Ga5SbN4As2 (space group P3m1) / r²SCAN / ρ: 6.078 g/cm3 / mean nearest-neighbour (NN) spacing: 2.054 angstrom / cell parameter a: 3.274 angstrom / c: 19.90 angstrom / first-shell ⟨d⟩ at the Sb site: 2.224 angstrom
Mg$_{3}$SbH$_{3}$ (space group Pm-3m) / GGA-PBEsol / ρ: 2.322 g/cm3 / mean nearest-neighbour (NN) spacing: 2.605 angstrom / cell parameter a: 5.209 angstrom / average nearest-neighbor distance at the 6-coordinate Sb site: 2.605 angstrom
Zn7S4Se3 (space group R3m), R3m order with 43% unlike pairs / GGA-PBEsol / ρ: 4.765 g/cm3 / mean nearest-neighbour (NN) spacing: 2.341 angstrom / cell parameter a: 3.868 angstrom / c: 66.39 angstrom
ScIrAs (space group P-62m) / GGA-PBEsol / ρ: 10.72 g/cm3 / mean nearest-neighbour (NN) spacing: 2.579 angstrom / cell parameter a: 6.476 angstrom / c: 3.994 angstrom / average nearest-neighbor distance at the 9-coordinate As site: 2.661 angstrom
ordered In$_{0.4}$Ga$_{0.4}$Al$_{0.2}$Sb (space group C222$_{1}$) / r²SCAN / ρ: 5.305 g/cm3 / mean nearest-neighbour (NN) spacing: 2.707 angstrom / cell parameter a: 6.308 angstrom / b lattice parameter: 31.60 angstrom / c: 6.312 angstrom
MgSnV$_{2}$O$_{8}$ (space group Amm2) / GGA-PBE / ρ: 4.119 g/cm3 / mean nearest-neighbour (NN) spacing: 1.861 angstrom / cell parameter a: 5.946 angstrom / b lattice parameter: 5.462 angstrom / c: 9.257 angstrom / average nearest-neighbor distance at the 4-coordinate Sn site: 1.982 angstrom
K$_{6}$Cl$_{5}$I (space group Cmmm) / GGA-PBEsol / ρ: 2.297 g/cm3 / mean nearest-neighbour (NN) spacing: 3.111 angstrom / cell parameter a: 6.401 angstrom / b lattice parameter: 19.02 angstrom / c: 6.400 angstrom / average nearest-neighbor distance at the 6-coordinate K site: 3.191 angstrom
ordered Mg$_{0.4}$Cd$_{0.6}$O (space group Imm2) / GGA-PBEsol / ρ: 5.388 g/cm3 / mean nearest-neighbour (NN) spacing: 2.040 angstrom / cell parameter a: 3.408 angstrom / b lattice parameter: 17.20 angstrom / c: 4.898 angstrom / average nearest-neighbor distance at the 4-coordinate Cd site: 2.195 angstrom
cubic barium stannate / r²SCAN / ρ: 7.137 g/cm3 / mean nearest-neighbour (NN) spacing: 2.239 angstrom / cell parameter a: 4.136 angstrom / average nearest-neighbor distance at the 6-coordinate Sn site: 2.068 angstrom [experimental value: density 7.24 g/cm³ (cubic, 298 K), a = 4.116 Å (cubic)]
Sn$_{5}$MgSe$_{6}$ (space group P4mm) / r2SCAN+rVV10 / ρ: 5.454 g/cm3 / mean nearest-neighbour (NN) spacing: 2.779 angstrom / cell parameter a: 5.124 angstrom / c: 12.66 angstrom / average nearest-neighbor distance at the 4-coordinate Se site: 2.812 angstrom
B$_{2}$NSb (space group P-6m2) / rev-vdW-DF2 / ρ: 4.162 g/cm3 / mean nearest-neighbour (NN) spacing: 1.944 angstrom / cell parameter a: 3.366 angstrom / average nearest-neighbor distance at the 3-coordinate Sb site: 1.944 angstrom
Sn3C3Si2 (space group P3m1) / GGA-PBEsol / ρ: 5.637 g/cm3 / mean nearest-neighbour (NN) spacing: 2.168 angstrom / cell parameter a: 3.515 angstrom / c: 12.34 angstrom / average nearest-neighbor distance at the 4-coordinate C site: 2.151 angstrom